r2SCAN gives germanium on the oxygen site in pyrite IrO2 (sublattice concentration 1/32) a length of lattice vector a of 4.926 Å, a mean dopant–neighbour distance over the 3 closest atoms of 2.141 Å and an atomic volume change ΔΩ/Ω_0 of 2.760 %.
PBEsol gives silicon on the oxygen site in GdVO4 (#141) (sublattice concentration 1/24) a length of lattice vector a of 7.184 Å, a lattice parameter c of 6.484 Å, an average distance from the dopant site to its nearest neighbor of 1.762 Å and an atomic volume change ΔΩ/Ω_0 of 2.873 %.
r2SCAN predicts that sulfur on the chlorine site (site 2 of 2) in Na2AgPbCl6 (#146) (sublattice concentration 1/24) has a length of lattice vector a of 6.908 Å, a lattice parameter c of 18.79 Å, a mean dopant–neighbour distance over the 4 closest atoms of 2.696 Å and an atomic volume change ΔΩ/Ω_0 of -0.381 %.
r2SCAN predicts that Ba2CuO3 (#71) has a length of lattice vector a of 3.797 Å, a lattice constant b of 4.117 Å and a lattice parameter c of 13.07 Å.
r2SCAN gives Ta6Mo (#166) a length of lattice vector a of 4.650 Å and a lattice parameter c of 19.81 Å.
r2SCAN gives Al substituting for Zn in Zn2TiO4 (Fd-3m) (1 in 8) a length of lattice vector a of 8.407 Å, a mean dopant–neighbour distance over the 6 closest atoms of 1.935 Å and an atomic volume change ΔΩ/Ω_0 of -1.005 %.
r2SCAN gives lead on the tin site in Ti6PtSn2 (#189) (sublattice concentration 1/6) a length of lattice vector a of 7.559 Å, a lattice parameter c of 3.314 Å, a mean dopant–neighbour distance over the 9 closest atoms of 2.893 Å and an atomic volume change ΔΩ/Ω_0 of 0.552 %.
PBEsol predicts that rhenium on the manganese site in MnFe4B2P (#69) (sublattice concentration 1/4) has a length of lattice vector a of 7.729 Å, a lattice constant b of 7.739 Å, a lattice parameter c of 10.04 Å, a mean dopant–neighbour distance over the 4 closest atoms of 2.219 Å and an atomic volume change ΔΩ/Ω_0 of 1.527 %.
PBEsol predicts that nitrogen on the oxygen site (3-fold site) in BaHfV2O8 (#164) (12.5% N-doped) has a length of lattice vector a of 5.595 Å, a lattice parameter c of 7.279 Å, an average distance from the dopant site to its nearest neighbor of 1.746 Å and an atomic volume change ΔΩ/Ω_0 of 1.510 %.
r2SCAN predicts that AgSnGe2Te4 (#10) has a length of lattice vector a of 7.355 Å, a lattice constant b of 4.245 Å, a lattice parameter c of 7.382 Å, a D_calc of 6.737 g/cm^3, an average nearest-neighbor distance of 2.976 Å and an average nearest-neighbor distance around Ge (CN = 6) of 2.973 Å.
PBEsol predicts that gold on the copper site in Sr2CuF6 (#64) (sublattice concentration 1/4) (remark: doubtful) has a length of lattice vector a of 16.42 Å, a lattice constant b of 5.739 Å, a lattice parameter c of 5.735 Å, a mean dopant–neighbour distance over the 4 closest atoms of 2.080 Å and an atomic volume change ΔΩ/Ω_0 of 1.846 %.
PBEsol gives FeCo2 (#164) a length of lattice vector a of 3.939 Å, a lattice parameter c of 4.832 Å, a D_calc of 8.887 g/cm^3, an average nearest-neighbor distance of 2.400 Å and a smallest interatomic separation of 2.392 Å.
r2SCAN gives ScHfRuCo (F-43m) a length of lattice vector a of 6.335 Å, a D_calc of 10.02 g/cm^3, an average nearest-neighbor distance of 2.743 Å and a smallest interatomic separation of 2.743 Å.
r2SCAN gives BaPdAg2In4 (#166) a length of lattice vector a of 4.686 Å and a lattice parameter c of 31.09 Å.
r2SCAN gives silicon on the germanium site (next to 2 Ge, 5 Hf and 4 Mo) in Hf5Mo5Ge6 (#150) (sublattice concentration 1/12) a length of lattice vector a of 7.714 Å, a lattice parameter c of 5.288 Å, a mean dopant–neighbour distance over the 11 closest atoms of 2.774 Å and an atomic volume change ΔΩ/Ω_0 of -0.319 %.
r2SCAN gives Si substituting for Al (site 2 of 3) in InAlN2 (Cm) (1 in 8) a length of lattice vector a of 10.76 Å, a lattice constant b of 6.612 Å, a lattice parameter c of 7.880 Å, a mean dopant–neighbour distance over the 4 closest atoms of 1.815 Å and an atomic volume change ΔΩ/Ω_0 of 0.083 %.
r2SCAN predicts that zirconium on the titanium site (site 2 of 2) in Ti4TaV3C4 (#160) (sublattice concentration 1/8) has a length of lattice vector a of 6.012 Å, a lattice parameter c of 14.54 Å, a mean dopant–neighbour distance over the 3 closest atoms of 2.238 Å and an atomic volume change ΔΩ/Ω_0 of 2.087 %.
r2SCAN predicts that carbon on the zinc site in cubic spinel ZnGa2O4 (sublattice concentration 1/4) has a length of lattice vector a of 8.389 Å, a mean dopant–neighbour distance over the 4 closest atoms of 1.986 Å and an atomic volume change ΔΩ/Ω_0 of 2.059 %.
PBEsol gives Mn2Al5 (#166) a length of lattice vector a of 4.175 Å and a lattice parameter c of 18.57 Å.
r2SCAN gives I substituting for Se (4-fold site) in BaMgCuSe3 (Cmcm) (1 in 18) a length of lattice vector a of 4.114 Å, a lattice constant b of 13.88 Å, a lattice parameter c of 10.41 Å, a mean dopant–neighbour distance over the 4 closest atoms of 2.855 Å and an atomic volume change ΔΩ/Ω_0 of 2.302 %.
r2SCAN gives antimony on the germanium site in GeSi11 (#21) (sublattice concentration 1/4) a length of lattice vector a of 5.480 Å, a lattice constant b of 16.41 Å, a lattice parameter c of 5.471 Å, a mean dopant–neighbour distance over the 4 closest atoms of 2.569 Å and an atomic volume change ΔΩ/Ω_0 of 0.752 %.
r2SCAN gives molybdenum on the tungsten site in WH (#164) (sublattice concentration 1/18) a length of lattice vector a of 2.927 Å, a lattice parameter c of 4.730 Å, a mean dopant–neighbour distance over the 6 closest atoms of 2.053 Å and an atomic volume change ΔΩ/Ω_0 of -0.049 %.
PBEsol gives sodium on the zirconium site (next to 4 Nb, 4 Zn and 6 Zr) in Zr4NbZn3 (#123) (6.25% Na-doped) a length of lattice vector a of 3.362 Å, a lattice parameter c of 13.03 Å, a mean dopant–neighbour distance over the 14 closest atoms of 3.113 Å and an atomic volume change ΔΩ/Ω_0 of 0.341 %.
r2SCAN+rVV10 predicts that WOBr2I2 (C2/m) has a length of lattice vector a of 13.22 Å, a lattice constant b of 3.773 Å, a lattice parameter c of 9.172 Å and a β (conventional cell) of 132.1 °.